Relaxed structures from a DFT study of Al(C2H5)3 adsorbed on Al/Ir-terminated IrAl(110) precovered with 9.8 F per nm²

They can include metastable forms and reference structures, such as a clean host or a free molecule. Learned potentials proposed many of the starting structures, and made any amorphous part.

A slab (Al33C6F10H15Ir32), relaxed in rev-vdW-DF2 with the first 32 atoms held:
96
Lattice="10.4141 0 0 -3.4714 9.8185 0 0 0 25" pbc="T T F"
Ir 0.868 1.227 6
Al 3.471 1.227 6
Ir 6.075 1.227 6
Al 8.678 1.227 6
Al 0 3.682 6
Ir 2.603 3.682 6
Al 5.207 3.682 6
Ir 7.81 3.682 6
Ir -0.868 6.136 6
Al 1.736 6.136 6
Ir 4.339 6.136 6
Al 6.943 6.136 6
Al -1.736 8.591 6
Ir 0.868 8.591 6
Al 3.471 8.591 6
Ir 6.075 8.591 6
Al 0 0 8.126
Ir 2.603 0 8.126
Al 5.207 0 8.126
Ir 7.81 0 8.126
Ir -0.868 2.455 8.126
Al 1.736 2.455 8.126
Ir 4.339 2.455 8.126
Al 6.943 2.455 8.126
Al -1.736 4.909 8.126
Ir 0.868 4.909 8.126
Al 3.471 4.909 8.126
Ir 6.075 4.909 8.126
Ir -2.603 7.364 8.126
Al 0 7.364 8.126
Ir 2.603 7.364 8.126
Al 5.207 7.364 8.126
Ir 0.895 1.196 10.227
Al 8.664 1.249 10.173
Ir 6.041 1.255 10.182
Ir 2.58 3.704 10.225
Al 5.199 3.684 10.22
Ir 7.777 3.692 10.211
Ir -0.852 6.112 10.177
Al 6.937 6.131 10.2
Ir 4.335 6.169 10.24
Ir 0.855 8.614 10.157
Al 3.462 8.606 10.246
Al 3.467 1.232 10.251
Al -0.009 3.675 10.276
Al 1.762 6.161 10.307
Al -1.727 8.564 10.254
Ir 6.1 8.582 10.264
Ir 6.015 4.913 12.132
Ir 7.834 0.145 12.183
Ir 9.534 2.28 12.21
Ir 4.196 2.656 12.204
Ir 0.736 5.039 12.249
Ir -2.465 7.153 12.173
Ir -0.721 9.694 12.214
Ir 2.343 7.652 12.279
Al 5.282 0.3 12.521
Al 8.634 4.678 12.511
Al 4.959 7.425 12.547
Al 1.645 2.412 12.564
Al 6.921 9.67 12.719
Al -0.1 7.334 12.968
F 4.779 6.034 13.669
F 6.285 8.149 13.728
F 7.407 3.842 13.901
F 1.211 0.164 13.951
F 5.677 1.629 13.953
Al 7.513 1.992 13.976
F 2.12 5.17 14.093
Al 3.284 3.888 14.201
F 1.917 2.67 14.381
H 2.572 7.618 14.397
F -0.173 7.298 14.744
H -0.235 4.436 15.336
H 4.016 7.877 15.411
C 2.922 8 15.425
H 2.703 9.079 15.434
F 7.921 1.666 15.558
F 4.191 3.902 15.591
H -2.598 8.549 16.13
C -0.244 4.342 16.437
H -0.306 9.698 16.436
H 2.609 6.214 16.599
C 2.228 7.248 16.551
Al 0.237 7.252 16.564
H -0.87 3.458 16.662
H 0.785 4.101 16.746
H -1.828 5.794 16.864
C -0.772 5.597 17.122
C -2.221 8.88 17.111
C -0.701 8.946 17.147
H 0.795 0.051 17.298
H 2.54 7.728 17.5
H -2.617 8.192 17.872
H -0.708 5.522 18.22
H -0.32 9.201 18.15

A slab (Al33C6F10H15Ir32), relaxed in rev-vdW-DF2 with the first 32 atoms held:
96
Lattice="10.4141 0 0 -3.4714 9.8185 0 0 0 25" pbc="T T F"
Ir 0.868 1.227 6
Al 3.471 1.227 6
Ir 6.075 1.227 6
Al 8.678 1.227 6
Al 0 3.682 6
Ir 2.603 3.682 6
Al 5.207 3.682 6
Ir 7.81 3.682 6
Ir -0.868 6.136 6
Al 1.736 6.136 6
Ir 4.339 6.136 6
Al 6.943 6.136 6
Al -1.736 8.591 6
Ir 0.868 8.591 6
Al 3.471 8.591 6
Ir 6.075 8.591 6
Al 0 0 8.126
Ir 2.603 0 8.126
Al 5.207 0 8.126
Ir 7.81 0 8.126
Ir -0.868 2.455 8.126
Al 1.736 2.455 8.126
Ir 4.339 2.455 8.126
Al 6.943 2.455 8.126
Al -1.736 4.909 8.126
Ir 0.868 4.909 8.126
Al 3.471 4.909 8.126
Ir 6.075 4.909 8.126
Ir -2.603 7.364 8.126
Al 0 7.364 8.126
Ir 2.603 7.364 8.126
Al 5.207 7.364 8.126
Ir 0.832 1.233 10.211
Al 3.452 1.244 10.231
Ir 6.027 1.243 10.21
Al 8.658 1.239 10.211
Al 0.02 3.667 10.221
Ir 2.597 3.7 10.205
Ir 7.766 3.709 10.169
Ir -0.853 6.146 10.2
Ir 4.369 6.123 10.244
Al -1.728 8.591 10.183
Ir 0.868 8.581 10.245
Al 3.481 8.59 10.19
Al 5.212 3.68 10.284
Al 1.733 6.125 10.293
Al 6.93 6.132 10.29
Ir 6.08 8.577 10.257
Ir 7.617 0.139 12.134
Ir 9.324 2.593 12.137
Ir 2.436 0.103 12.157
Ir 4.084 2.576 12.216
Ir 0.671 4.923 12.225
Ir -2.585 7.487 12.198
Ir 2.59 7.487 12.19
Ir 6.047 4.878 12.403
Al 8.548 4.974 12.395
Al 5.131 0.117 12.639
Al 10.337 0.144 12.592
Al 5.321 7.416 12.605
Al 3.359 4.94 12.652
Al 0.132 7.397 12.72
Al 6.904 2.438 13.173
Al 1.934 2.092 13.736
F 0.55 9.031 13.823
F 5.782 9.023 13.761
F 0.172 1.406 13.94
F 5.329 1.516 13.912
F 4.084 7.248 13.887
F 1.188 3.677 13.985
F -1.096 7.106 13.964
F 3.218 4.948 14.526
C 6.084 4.972 14.608
F 7.598 2.444 14.724
H 5.377 5.805 14.798
H 5.675 4.012 14.963
H 8.206 4.678 15.101
F 2.593 1.674 15.218
H 7.634 6.366 15.254
C 7.354 5.314 15.384
Al 3.988 5.131 16.136
H 2.831 7.368 16.417
H 4.562 7.595 16.447
H 4.455 2.641 16.465
H 7.2 5.137 16.465
C 3.76 6.947 16.842
C 4.268 3.484 17.148
H 2.175 2.941 17.526
H 5.196 3.618 17.734
C 3.098 3.137 18.091
C 3.732 7.023 18.379
H 3.314 2.229 18.675
H 3.645 8.063 18.73
H 2.891 3.943 18.811
H 2.883 6.466 18.802
H 4.647 6.606 18.828

A slab (Al33C6F10H15Ir32), relaxed in rev-vdW-DF2 with the first 32 atoms held:
96
Lattice="10.4141 0 0 -3.4714 9.8185 0 0 0 25" pbc="T T F"
Ir 0.868 1.227 6
Al 3.471 1.227 6
Ir 6.075 1.227 6
Al 8.678 1.227 6
Al 0 3.682 6
Ir 2.603 3.682 6
Al 5.207 3.682 6
Ir 7.81 3.682 6
Ir -0.868 6.136 6
Al 1.736 6.136 6
Ir 4.339 6.136 6
Al 6.943 6.136 6
Al -1.736 8.591 6
Ir 0.868 8.591 6
Al 3.471 8.591 6
Ir 6.075 8.591 6
Al 0 0 8.126
Ir 2.603 0 8.126
Al 5.207 0 8.126
Ir 7.81 0 8.126
Ir -0.868 2.455 8.126
Al 1.736 2.455 8.126
Ir 4.339 2.455 8.126
Al 6.943 2.455 8.126
Al -1.736 4.909 8.126
Ir 0.868 4.909 8.126
Al 3.471 4.909 8.126
Ir 6.075 4.909 8.126
Ir -2.603 7.364 8.126
Al 0 7.364 8.126
Ir 2.603 7.364 8.126
Al 5.207 7.364 8.126
Ir 0.847 1.232 10.184
Al 3.455 1.242 10.236
Ir 6.071 1.224 10.218
Al 0.015 3.66 10.221
Ir 2.591 3.705 10.203
Al 5.232 3.671 10.199
Ir 7.806 3.686 10.204
Al 1.719 6.141 10.208
Ir -0.919 6.174 10.205
Ir 0.835 8.62 10.214
Al 3.471 8.589 10.178
Ir 6.096 8.553 10.241
Al 8.648 1.266 10.296
Ir 4.365 6.132 10.252
Al 6.94 6.149 10.329
Al -1.737 8.57 10.291
Ir 0.677 5.024 12.13
Ir 2.445 7.488 12.103
Ir 2.426 0.189 12.209
Ir 4.179 2.609 12.161
Ir 9.442 2.616 12.24
Ir 5.932 4.872 12.25
Ir 4.229 9.798 12.19
Al 10.341 0.105 12.348
Al 8.58 4.983 12.417
Al 5.184 0.141 12.587
Al 3.264 4.909 12.632
Ir -2.568 7.469 12.555
Al 5.193 7.257 12.655
Al 0.047 7.421 13.039
Al 7.345 2 13.752
Al 2.125 2.294 13.777
F 3.653 6.298 13.756
F 0.498 9.223 13.8
F 5.524 1.447 13.889
F 4.908 8.475 13.907
F 0.369 2.281 14.011
F 6.657 3.642 13.969
F 2.111 4.171 13.957
F 0.344 6.796 14.59
H -1.393 8.754 14.635
C -2.325 8.182 14.716
H 10.265 0.154 14.845
Al 7.317 5.981 14.768
H -0.742 4.639 14.909
F 2.75 1.773 15.24
F 7.928 1.566 15.26
H -1.949 7.418 15.447
C 7.103 9.1 15.443
H 4.649 4.227 15.53
C -1.625 4.844 15.535
H 8.316 3.869 15.73
H 4.959 6.764 15.688
H 6.186 8.612 15.778
C 5.757 6.074 15.992
H -2.792 9.518 16.323
C 5.167 4.708 16.373
H 5.936 4 16.718
H -0.586 6.372 16.744
C -1.156 5.443 16.877
H 6.217 6.534 16.89
H 4.429 4.811 17.184
H -0.49 4.731 17.392
H 8.414 5.64 17.557

A slab (Al33C6F10H15Ir32), relaxed in rev-vdW-DF2 with the first 32 atoms held:
96
Lattice="10.4141 0 0 -3.4714 9.8185 0 0 0 25" pbc="T T F"
Ir 0.868 1.227 6
Al 3.471 1.227 6
Ir 6.075 1.227 6
Al 8.678 1.227 6
Al 0 3.682 6
Ir 2.603 3.682 6
Al 5.207 3.682 6
Ir 7.81 3.682 6
Ir -0.868 6.136 6
Al 1.736 6.136 6
Ir 4.339 6.136 6
Al 6.943 6.136 6
Al -1.736 8.591 6
Ir 0.868 8.591 6
Al 3.471 8.591 6
Ir 6.075 8.591 6
Al 0 0 8.126
Ir 2.603 0 8.126
Al 5.207 0 8.126
Ir 7.81 0 8.126
Ir -0.868 2.455 8.126
Al 1.736 2.455 8.126
Ir 4.339 2.455 8.126
Al 6.943 2.455 8.126
Al -1.736 4.909 8.126
Ir 0.868 4.909 8.126
Al 3.471 4.909 8.126
Ir 6.075 4.909 8.126
Ir -2.603 7.364 8.126
Al 0 7.364 8.126
Ir 2.603 7.364 8.126
Al 5.207 7.364 8.126
Al 3.474 1.229 10.216
Ir 6.077 1.249 10.212
Al 8.657 1.226 10.239
Ir 0.843 1.252 10.19
Ir 2.588 3.709 10.213
Al 5.209 3.685 10.234
Ir 7.832 3.659 10.211
Al 1.727 6.145 10.185
Ir -0.895 6.165 10.225
Ir 6.083 8.547 10.222
Ir 0.832 8.612 10.212
Al 3.449 8.606 10.191
Al 0.024 3.677 10.271
Ir 4.355 6.137 10.264
Al 6.954 6.138 10.283
Al -1.744 8.586 10.288
Ir 2.47 7.484 12.111
Ir 2.45 0.235 12.205
Ir 4.163 2.509 12.19
Ir 9.505 2.462 12.212
Ir 0.803 5.054 12.161
Ir 4.185 9.799 12.163
Al 10.366 0.007 12.33
Ir 6.146 4.856 12.269
Al -1.735 4.943 12.415
Ir -2.609 7.433 12.468
Al 3.467 4.852 12.589
Al 5.204 7.227 12.624
Al 6.763 2.348 12.724
Al -0.006 7.621 12.685
F 3.742 6.284 13.721
F 5.017 8.505 13.837
Al 2.204 9.504 13.822
F 5.452 1.514 13.946
Al 2.169 2.331 13.857
F 2.174 4.205 13.93
F 0.399 9.213 13.884
F 0.423 2.25 14.04
F 7.93 2.468 14.023
F 0.232 6.534 14.039
Al 7.22 5.703 14.595
H -1.373 8.453 14.646
C -2.356 7.974 14.653
H -0.83 4.312 14.803
H -0.01 0.037 14.931
F 2.793 1.836 15.326
H -2.083 7.121 15.323
F 2.687 9.036 15.344
H 4.573 4.014 15.386
C -1.639 4.72 15.43
C 7.146 8.908 15.454
H 4.958 6.534 15.7
H 6.186 8.47 15.738
H 8.236 3.825 15.786
C 5.739 5.799 15.929
C 5.134 4.425 16.239
H -0.363 6.284 16.319
H -2.729 9.191 16.375
H 5.9 3.677 16.5
C -1.011 5.453 16.629
H 6.28 6.181 16.817
H 4.432 4.478 17.086
H -0.382 4.761 17.214
H -1.774 5.849 17.319

A slab (Al33C6F10H15Ir32), relaxed in rev-vdW-DF2 with the first 32 atoms held:
96
Lattice="10.4141 0 0 -3.4714 9.8185 0 0 0 25" pbc="T T F"
Ir 0.868 1.227 6
Al 3.471 1.227 6
Ir 6.075 1.227 6
Al 8.678 1.227 6
Al 0 3.682 6
Ir 2.603 3.682 6
Al 5.207 3.682 6
Ir 7.81 3.682 6
Ir -0.868 6.136 6
Al 1.736 6.136 6
Ir 4.339 6.136 6
Al 6.943 6.136 6
Al -1.736 8.591 6
Ir 0.868 8.591 6
Al 3.471 8.591 6
Ir 6.075 8.591 6
Al 0 0 8.126
Ir 2.603 0 8.126
Al 5.207 0 8.126
Ir 7.81 0 8.126
Ir -0.868 2.455 8.126
Al 1.736 2.455 8.126
Ir 4.339 2.455 8.126
Al 6.943 2.455 8.126
Al -1.736 4.909 8.126
Ir 0.868 4.909 8.126
Al 3.471 4.909 8.126
Ir 6.075 4.909 8.126
Ir -2.603 7.364 8.126
Al 0 7.364 8.126
Ir 2.603 7.364 8.126
Al 5.207 7.364 8.126
Ir 0.865 1.232 10.202
Al 3.476 1.236 10.241
Ir 6.072 1.22 10.229
Al -0.004 3.678 10.215
Ir 2.577 3.697 10.223
Al 5.23 3.666 10.187
Ir 7.818 3.688 10.23
Al 1.726 6.143 10.221
Al 6.936 6.13 10.242
Ir -0.901 6.153 10.201
Ir 4.315 6.157 10.223
Ir 0.841 8.617 10.2
Al 3.472 8.596 10.214
Ir 6.069 8.593 10.203
Al 8.648 1.249 10.286
Al -1.733 8.589 10.267
Ir 7.702 0.022 12.246
Ir 2.496 0.142 12.225
Ir 9.494 2.547 12.248
Ir 4.207 2.645 12.153
Ir 5.847 4.971 12.154
Ir 0.634 5.051 12.159
Ir 7.641 7.42 12.226
Ir 2.388 7.537 12.157
Al 10.373 0.031 12.37
Al 8.462 4.799 12.742
Al 3.296 5.036 12.657
Al -0.111 7.441 12.73
Al 5.237 0.237 12.752
Al 1.73 2.573 12.783
Al 5.09 7.33 12.774
Al 7.457 2.089 13.798
F 5.621 1.826 13.886
F 7.088 3.905 13.879
F 2.185 4.171 13.894
F 3.719 6.383 13.894
F -2.088 6.082 13.972
F 5.138 8.572 14.035
F 0.502 9.75 13.973
F 0.58 2.113 14.05
F 0.041 7.323 14.52
H -2.526 8.746 14.93
H -0.131 4.557 15.163
H 2.674 8.59 15.158
F 7.955 1.752 15.357
C -2.624 8.923 16.019
H 0.254 0.031 16.129
H 2.774 0.078 16.337
C -0.216 4.465 16.261
C 2.638 8.692 16.257
H -0.775 3.527 16.441
Al -0.061 7.442 16.366
H 7.181 8.096 16.418
H -1.953 5.769 16.548
H 2.191 9.673 16.485
H 2.33 6.564 16.634
H 3.69 8.734 16.589
H 0.803 4.319 16.65
C -1.258 9.013 16.695
C -0.907 5.663 16.883
C 1.875 7.536 16.895
H -1.365 9.117 17.789
H -0.886 5.638 17.985
H 1.881 7.611 17.997

A slab (Al33C6F10H15Ir32), relaxed in rev-vdW-DF2 with the first 32 atoms held:
96
Lattice="10.4141 0 0 -3.4714 9.8185 0 0 0 25" pbc="T T F"
Ir 0.868 1.227 6
Al 3.471 1.227 6
Ir 6.075 1.227 6
Al 8.678 1.227 6
Al 0 3.682 6
Ir 2.603 3.682 6
Al 5.207 3.682 6
Ir 7.81 3.682 6
Ir -0.868 6.136 6
Al 1.736 6.136 6
Ir 4.339 6.136 6
Al 6.943 6.136 6
Al -1.736 8.591 6
Ir 0.868 8.591 6
Al 3.471 8.591 6
Ir 6.075 8.591 6
Al 0 0 8.126
Ir 2.603 0 8.126
Al 5.207 0 8.126
Ir 7.81 0 8.126
Ir -0.868 2.455 8.126
Al 1.736 2.455 8.126
Ir 4.339 2.455 8.126
Al 6.943 2.455 8.126
Al -1.736 4.909 8.126
Ir 0.868 4.909 8.126
Al 3.471 4.909 8.126
Ir 6.075 4.909 8.126
Ir -2.603 7.364 8.126
Al 0 7.364 8.126
Ir 2.603 7.364 8.126
Al 5.207 7.364 8.126
Al 3.473 1.21 10.25
Ir 6.058 1.243 10.231
Al 8.676 1.245 10.217
Al -0.011 3.701 10.221
Ir 2.577 3.692 10.213
Al 5.197 3.681 10.206
Ir 7.784 3.695 10.243
Ir -0.893 6.138 10.211
Al 6.936 6.132 10.219
Al 1.722 6.15 10.23
Ir 4.306 6.166 10.207
Ir 0.85 8.598 10.188
Al 3.475 8.624 10.225
Ir 6.082 8.603 10.228
Ir 0.867 1.224 10.259
Al -1.727 8.589 10.274
Ir 7.705 0.14 12.188
Ir 4.169 2.591 12.188
Ir 9.438 2.579 12.176
Ir 0.708 5.042 12.192
Ir 5.841 5.025 12.164
Ir 7.647 7.386 12.219
Ir 2.47 7.53 12.177
Ir -0.801 9.803 12.288
Al 1.697 2.484 12.491
Al -3.451 9.816 12.544
Al 3.346 4.99 12.619
Al 5.114 7.432 12.629
Al 6.911 2.511 12.658
Al -0.061 7.386 12.683
Al 8.588 4.879 12.793
Al 5.252 0.12 12.933
F 5.617 1.898 13.878
F 0.659 2.074 13.871
F 7.162 3.93 13.854
F 5.91 9.624 13.95
F 2.289 4.794 14.02
F -2.048 6.13 14.035
F 4.09 7.22 14.046
F 0.057 7.435 14.56
F 2.442 0.055 14.727
F 1.618 9.503 14.765
H 3.421 2.651 15.436
Al 0.135 8.909 15.541
H 5.537 3.927 15.867
H 4.158 5.054 15.852
H 1.107 1.757 16.329
C 4.606 4.2 16.384
C 3.63 3.027 16.456
H 1.816 4.18 16.534
H 4.102 2.188 17.003
C 2.308 3.392 17.131
C 1.36 2.205 17.301
H 0.738 6.442 17.316
H 4.873 4.548 17.394
H 2.154 7.499 17.401
C 0.232 8.582 17.445
H 0.42 2.507 17.785
C 1.125 7.366 17.772
H -0.786 8.43 17.842
H 1.817 1.421 17.927
H 0.613 9.486 17.95
H 2.523 3.84 18.118
H 1.19 7.194 18.857

A slab (Al33C6F10H15Ir32), relaxed in rev-vdW-DF2 with the first 32 atoms held:
96
Lattice="10.4141 0 0 -3.4714 9.8185 0 0 0 25" pbc="T T F"
Ir 0.868 1.227 6
Al 3.471 1.227 6
Ir 6.075 1.227 6
Al 8.678 1.227 6
Al 0 3.682 6
Ir 2.604 3.682 6
Al 5.207 3.682 6
Ir 7.81 3.682 6
Ir -0.868 6.136 6
Al 1.736 6.136 6
Ir 4.339 6.136 6
Al 6.943 6.136 6
Al -1.736 8.591 6
Ir 0.868 8.591 6
Al 3.471 8.591 6
Ir 6.075 8.591 6
Al 0 0 8.126
Ir 2.604 0 8.126
Al 5.207 0 8.126
Ir 7.81 0 8.126
Ir -0.868 2.455 8.126
Al 1.736 2.455 8.126
Ir 4.339 2.455 8.126
Al 6.943 2.455 8.126
Al -1.736 4.909 8.126
Ir 0.868 4.909 8.126
Al 3.471 4.909 8.126
Ir 6.075 4.909 8.126
Ir -2.604 7.364 8.126
Al 0 7.364 8.126
Ir 2.604 7.364 8.126
Al 5.207 7.364 8.126
Ir 0.88 1.208 10.177
Al 8.687 1.237 10.18
Ir 6.057 1.274 10.217
Ir 2.579 3.702 10.198
Al 5.177 3.705 10.228
Ir -0.865 6.119 10.189
Al 6.946 6.139 10.201
Ir 4.311 6.181 10.228
Ir 0.835 8.616 10.202
Al 3.445 8.624 10.224
Al 3.491 1.228 10.252
Al 0.019 3.681 10.259
Ir 7.809 3.676 10.254
Al 1.753 6.138 10.257
Al -1.735 8.574 10.27
Ir 6.07 8.578 10.253
Ir 2.5 0.109 12.225
Ir 7.697 0.144 12.155
Ir -0.772 2.321 12.181
Ir 4.09 2.676 12.195
Ir 0.774 5.029 12.229
Ir 5.955 4.995 12.173
Ir 2.385 7.625 12.189
Ir 7.856 7.232 12.251
Al 8.683 4.805 12.467
Al 6.936 9.722 12.476
Al 6.824 2.476 12.595
Al 5.104 7.378 12.567
Al -0.068 7.42 12.74
Al 1.667 2.527 12.987
F 5.738 8.827 13.724
Al 2.24 9.746 13.739
F 7.722 3.721 13.769
Al 3.937 4.82 13.786
F 3.985 6.738 13.938
F 5.669 1.81 13.953
F 2.174 4.868 13.999
H 7.778 7.239 14.259
F 0.455 9.78 14.323
F -0.017 7.388 14.563
F 1.585 2.245 14.665
F 2.858 9.28 15.238
F 4.577 4.396 15.278
C 7.605 7.308 15.399
H 6.517 7.209 15.524
H -2.76 9.479 15.552
H 8.092 6.401 15.788
Al -0.242 8.79 15.833
C -2.222 8.601 15.95
H 3.154 1.447 16.118
H 1.462 7.133 16.454
C 3.549 0.848 16.954
H -2.427 8.618 17.039
H 4.638 0.889 17.053
C 0.968 7.797 17.183
H 2.744 8.942 17.627
H 0.145 7.252 17.689
H 1.671 0.88 18.023
C 2.752 0.937 18.209
C 1.96 8.381 18.154
H 2.94 1.922 18.686
H 2.465 7.577 18.72
H 1.492 9.039 18.901
H 3.031 0.181 18.96

A slab (Al33C6F10H15Ir32), relaxed in rev-vdW-DF2 with the first 32 atoms held:
96
Lattice="10.4141 0 0 -3.4714 9.8185 0 0 0 25" pbc="T T F"
Ir 0.868 1.227 6
Al 3.471 1.227 6
Ir 6.075 1.227 6
Al 8.678 1.227 6
Al 0 3.682 6
Ir 2.603 3.682 6
Al 5.207 3.682 6
Ir 7.81 3.682 6
Ir -0.868 6.136 6
Al 1.736 6.136 6
Ir 4.339 6.136 6
Al 6.943 6.136 6
Al -1.736 8.591 6
Ir 0.868 8.591 6
Al 3.471 8.591 6
Ir 6.075 8.591 6
Al 0 0 8.126
Ir 2.603 0 8.126
Al 5.207 0 8.126
Ir 7.81 0 8.126
Ir -0.868 2.455 8.126
Al 1.736 2.455 8.126
Ir 4.339 2.455 8.126
Al 6.943 2.455 8.126
Al -1.736 4.909 8.126
Ir 0.868 4.909 8.126
Al 3.471 4.909 8.126
Ir 6.075 4.909 8.126
Ir -2.603 7.364 8.126
Al 0 7.364 8.126
Ir 2.603 7.364 8.126
Al 5.207 7.364 8.126
Ir 0.855 1.248 10.192
Al 3.446 1.231 10.219
Ir 6.069 1.23 10.197
Al 0.01 3.664 10.233
Ir 2.614 3.7 10.231
Ir 7.811 3.698 10.18
Al 1.746 6.162 10.189
Ir 0.823 8.617 10.238
Ir 6.04 8.589 10.177
Al 8.671 1.24 10.263
Al 5.2 3.676 10.296
Ir -0.878 6.146 10.262
Ir 4.372 6.126 10.268
Al 6.944 6.133 10.285
Al -1.759 8.574 10.262
Al 3.434 8.61 10.251
Ir 0.901 4.951 12.11
Ir 2.425 0.185 12.224
Ir 4.271 2.322 12.206
Ir 9.462 2.593 12.238
Ir 2.459 7.477 12.195
Al 10.359 0.033 12.316
Al 6.955 2.389 12.345
Ir 7.696 7.434 12.35
Ir 4.409 9.704 12.252
Ir 6.179 4.779 12.401
Al 3.623 4.831 12.519
Al -1.718 5.03 12.537
Al 5.198 7.248 12.583
Al -0.054 7.524 12.598
F 2.377 4.265 13.645
F -0.44 5.872 13.731
F 3.889 6.426 13.716
F 5.004 1.052 13.901
F 0.083 8.767 13.975
F 0.206 2.403 14.182
Al 2.027 9.179 14.152
F 7.191 0.012 14.287
Al 1.645 1.418 14.281
C 5.986 4.56 14.564
H 4.991 4.154 14.808
H 7.004 2.644 14.956
H 6.014 5.582 14.965
Al 7.473 7.994 15.008
F 0.907 0.02 15.14
H 8.065 4.064 15.117
H 4.807 7.753 15.234
F 2.768 2.033 15.343
C 7.033 3.704 15.269
H -0.609 6.857 15.718
F 1.982 8.469 15.668
C 5.664 8.033 15.86
H 5.514 9.113 16.046
C -1.532 7.198 16.194
H 6.844 3.704 16.359
H -2.033 6.306 16.615
H -0.592 9.045 16.902
H 5.66 6.176 17.051
C 5.558 7.264 17.188
C -1.206 8.221 17.291
H 4.576 7.437 17.657
H -2.1 8.661 17.759
H 6.327 7.572 17.911
H -0.624 7.741 18.097

A slab (Al33C6F10H15Ir32), relaxed in rev-vdW-DF2 with the first 32 atoms held:
96
Lattice="10.4141 0 0 -3.4714 9.8185 0 0 0 25" pbc="T T F"
Ir 0.868 1.227 6
Al 3.471 1.227 6
Ir 6.075 1.227 6
Al 8.678 1.227 6
Al 0 3.682 6
Ir 2.603 3.682 6
Al 5.207 3.682 6
Ir 7.81 3.682 6
Ir -0.868 6.136 6
Al 1.736 6.136 6
Ir 4.339 6.136 6
Al 6.943 6.136 6
Al -1.736 8.591 6
Ir 0.868 8.591 6
Al 3.471 8.591 6
Ir 6.075 8.591 6
Al 0 0 8.126
Ir 2.603 0 8.126
Al 5.207 0 8.126
Ir 7.81 0 8.126
Ir -0.868 2.455 8.126
Al 1.736 2.455 8.126
Ir 4.339 2.455 8.126
Al 6.943 2.455 8.126
Al -1.736 4.909 8.126
Ir 0.868 4.909 8.126
Al 3.471 4.909 8.126
Ir 6.075 4.909 8.126
Ir -2.603 7.364 8.126
Al 0 7.364 8.126
Ir 2.603 7.364 8.126
Al 5.207 7.364 8.126
Ir 0.899 1.217 10.198
Al 8.672 1.23 10.199
Ir 6.042 1.271 10.207
Al -0.002 3.658 10.188
Ir 2.613 3.668 10.246
Ir -0.863 6.116 10.212
Ir 4.357 6.129 10.247
Al -1.731 8.561 10.179
Ir 0.851 8.596 10.201
Al 3.455 8.616 10.203
Ir 6.037 8.603 10.191
Al 3.488 1.252 10.311
Al 5.203 3.696 10.348
Ir 7.753 3.721 10.258
Al 1.7 6.152 10.271
Al 6.919 6.155 10.268
Ir 7.68 0.099 12.144
Ir -0.823 2.384 12.103
Ir 0.827 4.811 12.161
Ir 2.495 7.466 12.19
Ir 7.652 7.603 12.178
Ir -0.887 9.702 12.158
Al 3.379 4.956 12.338
Al 8.563 5.086 12.341
Ir 4.385 2.448 12.483
Ir 6.048 5.018 12.506
Al 6.944 2.518 12.598
Al 5.159 7.412 12.56
Al 5.19 0.04 12.682
Al 1.725 2.26 12.698
Al 10.296 0.094 12.991
F -0.674 5.462 13.632
F 7.987 2.591 14.016
F 1.39 3.382 13.995
F 4.126 7.408 13.986
F -0.713 8.105 13.984
F 1.216 0.75 14.061
F 3.142 5.087 14.129
Al 0.94 7.603 14.149
F 5.545 9.625 14.145
H 8.052 4.725 14.501
F 1.503 9.309 14.48
C 7.038 5.137 14.553
H 7.715 7.21 14.579
H 3.571 1.342 14.722
C 4.194 2.244 14.731
Al 4.747 4.482 14.663
H 6.144 1.313 15.222
H 3.468 2.934 15.219
C 7.112 6.519 15.2
H 6.678 4.413 15.312
H 6.136 6.994 15.356
F 1.184 6.716 15.533
C 5.383 1.956 15.675
H 5.911 2.851 16.037
H 7.625 6.45 16.175
H 4.401 6.119 16.496
H 5.007 1.447 16.576
C 4.544 5.025 16.555
H 2.396 4.588 16.675
H 5.45 4.87 17.163
C 3.317 4.418 17.253
H 3.425 3.334 17.418
H 3.159 4.873 18.244

A slab (Al32F10Ir32), relaxed in rev-vdW-DF2 with the first 32 atoms held:
74
Lattice="10.4141 0 0 -3.4714 9.8185 0 0 0 25" pbc="T T F"
Ir 0.868 1.227 6
Al 3.471 1.227 6
Ir 6.075 1.227 6
Al 8.678 1.227 6
Al 0 3.682 6
Ir 2.603 3.682 6
Al 5.207 3.682 6
Ir 7.81 3.682 6
Ir -0.868 6.136 6
Al 1.736 6.136 6
Ir 4.339 6.136 6
Al 6.943 6.136 6
Al -1.736 8.591 6
Ir 0.868 8.591 6
Al 3.471 8.591 6
Ir 6.075 8.591 6
Al 0 0 8.126
Ir 2.603 0 8.126
Al 5.207 0 8.126
Ir 7.81 0 8.126
Ir -0.868 2.455 8.126
Al 1.736 2.455 8.126
Ir 4.339 2.455 8.126
Al 6.943 2.455 8.126
Al -1.736 4.909 8.126
Ir 0.868 4.909 8.126
Al 3.471 4.909 8.126
Ir 6.075 4.909 8.126
Ir -2.603 7.364 8.126
Al 0 7.364 8.126
Ir 2.603 7.364 8.126
Al 5.207 7.364 8.126
Ir 0.884 1.227 10.197
Al 3.481 1.218 10.241
Ir 6.086 1.231 10.163
Al 8.682 1.233 10.225
Al 0.02 3.674 10.209
Ir 2.631 3.674 10.25
Al 5.213 3.676 10.216
Ir 7.808 3.7 10.225
Ir -0.883 6.113 10.222
Al -1.732 8.56 10.167
Ir 0.862 8.565 10.204
Al 3.451 8.6 10.22
Ir 6.046 8.601 10.21
Al 1.688 6.125 10.323
Ir 4.317 6.151 10.272
Al 6.934 6.157 10.282
Ir -0.877 9.716 12.117
Ir 7.67 0.111 12.174
Ir 4.522 2.319 12.191
Ir -0.758 2.382 12.157
Ir 0.923 4.692 12.246
Ir 6.112 4.799 12.216
Ir 2.499 7.46 12.241
Ir -2.682 7.621 12.215
Al 8.558 5.121 12.447
Al 3.355 4.924 12.509
Al 5.269 7.368 12.485
Al 7.028 2.495 12.72
Al 1.745 2.27 12.806
Al 1.702 9.81 12.764
Al 10.31 0.069 13.041
F -0.678 5.221 13.747
F 4.497 4.915 13.843
F 3.017 2.78 13.921
F 4.178 7.354 13.859
F -0.86 7.842 13.942
F 8.181 2.804 14.014
F 1.157 0.902 14.094
F 5.503 9.622 14.131
Al 0.85 7.57 14.159
F 1.256 9.345 14.504
F 1.241 6.661 15.484
